## BaSrCa2Rh [P4/mmm]
r2SCAN results
CIELAB lightness: 77
CIELAB a*: -4
b*: 7
C*_ab: 8

## YHfP2 [R-3m]
r2SCAN results
remark: metallic, and in good metals electrons carry most of the heat
electron thermal conductivity k_e at 300 K (WF law): 39 W/m·K
K/G: 1.50
longitudinal acoustic velocity: 5.73 km s⁻¹
shear sound velocity: 3.40 km s⁻¹
Debye velocity: 3.77 km s⁻¹
θ_D: 413 K
minimum phonon thermal conductivity: 0.95 W/m·K

## GaTiF5 [C2/c]
HSE06 results
computed energy band gap: 2.7 eV

## Ca3Zn4Al7 [C2/m]
r2SCAN results
mean atomic volume: 19 Å³/atom

## CdZnSeS [P3m1]
r2SCAN results
effective hole mass parallel to the ab plane: 0.77 m_e
m*_h,∥c: 2.8 m_e

## Sc4As2TeSe [P2/m]
r2SCAN results
Bader partial charge averaged over Sc sites: 1.63 e
Bader partial charge averaged over As sites: -1.86 e
Bader partial charge averaged over Te sites: -1.34 e
Bader partial charge averaged over Se sites: -1.44 e

## Ag7Se2S2 [Cm]
r2SCAN results
ρλ figure of merit along the worst transport axis: 91.1 ×10⁻¹⁶ Ω m²

## TaV4Ga3 [Immm]
r2SCAN results
heat of formation: -0.2 eV atom⁻¹

## LaMn2Si2B [P4/mmm]
r2SCAN results
CIELAB lightness: 75
CIELAB a*: 4
b*: 3
C*_ab: 5

## CdAlRhO4 [P4122]
r²SCAN+SOC results
spin splitting of the valence band: 100 meV
magnitude of the conduction-band spin splitting: 0.00 meV

## Sc8Cu2Au [C2/m]
r2SCAN results
heat of formation: -0.2 eV atom⁻¹

## Cs2GeI2Cl4 [I4/mmm]
r²SCAN+rVV10 results
computed energy band gap: 0.9 eV

## BaNi2V2O8 (barium nickel vanadate) [R-3]
GW (G0W0 from r²SCAN) results
computed smallest direct band-gap energy E_g,dir: 3.66 eV
computed band gap including spin-orbit coupling: 3.65 eV
Z_VBM: 0.69
Z factor at the conduction band edge: 0.69

## Ba3MgUS6 [R-3c]
HSE06 results
computed energy band gap: 2.3 eV

## WMo3 [C2/m]
r2SCAN results
44 component of the elastic stiffness tensor in Voigt notation: 116 GPa
55 component of the elastic stiffness tensor in Voigt notation: 158 GPa
66 component of the elastic stiffness tensor in Voigt notation: 116 GPa
15 component of the elastic stiffness tensor in Voigt notation: -21.3 GPa
25 component of the elastic stiffness tensor in Voigt notation: 0.1 GPa
35 component of the elastic stiffness tensor in Voigt notation: 21.6 GPa

## HfNb2Zn [P4/mmm]
r2SCAN results
remark: elastically unstable
mass per unit volume: 9.98 g/cm³

## FrCuMgSe2 [Cmme]
r²SCAN+rVV10 results
heat of formation: -1.1 eV atom⁻¹

## Ba2Ni7F18 [P-1]
r²SCAN+U results
Curie temperature T_C: 24 K
mean-field ordering temperature: 39 K
Curie–Weiss temperature: -33 K
energy span of the magnon dispersion: 13 meV
D_sw: 96 meV Å²
micromagnetic exchange stiffness: 0.23 pJ/m
observed: Ba2Ni7F18 (P1): Curie temperature 36 K

## C17H20Br2O [P21]
r²SCAN+rVV10 results
C 2p orbital occupancy per atom: 2.8
band center ε_2p − E_VBM of occupied C states: -4.91 eV
H 1s orbital occupancy per atom: 0.7
band center ε_1s − E_VBM of occupied H states: -5.22 eV
O 2p orbital occupancy per atom: 4.5
band center ε_2p − E_VBM of occupied O states: -4.17 eV

## FeIrO4 [I41md]
r²SCAN+U results
mean atomic volume: 11 Å³/atom

## MgPdAl [Pbcm]
r2SCAN results
interband contribution to ε_2 at 0.5 eV: 81
interband contribution to ε_2 at 0.75 eV: 61
interband contribution to ε_2 at 1 eV: 46
interband contribution to ε_2 at 1.25 eV: 28
interband contribution to ε_2 at 1.5 eV: 22
interband contribution to ε_2 at 2 eV: 16

## BaBi(BF4)F6 [Pnma]
HSE06 results
computed smallest direct band-gap energy E_g,dir: 4.91 eV
computed band gap including spin-orbit coupling: 4.95 eV
computed lowest direct bandgap including spin-orbit interaction: 4.95 eV

## NaCu(SO4)2 [C2/m]
r²SCAN shifted to the HSE06 gap results
long-wavelength refractive index: 2.14
ε_∞: 4.60
n at 589 nm: 3.21
birefringence Δn at long wavelengths: 0.272
birefringence at 589 nm: 0.857
direct absorption onset at α = 1 μm⁻¹: 1.85 eV

## CoNiRh2 [P4/mmm]
r2SCAN results
unscreened free-carrier plasma energy ħω_p: 6.98 eV
plasmonic FOM (−Re ε/Im ε) at 633 nm: 0.47
opaque-surface solar absorptance α_sol: 27 %
visible light transmittance of a 10 nm film: 14 %
hyperbolic spectral bandwidth Δ(ħω): 0.00 eV
mean imaginary dielectric constant ε₂ due to interband transitions at wavelengths of 800 to 2500 nm: 46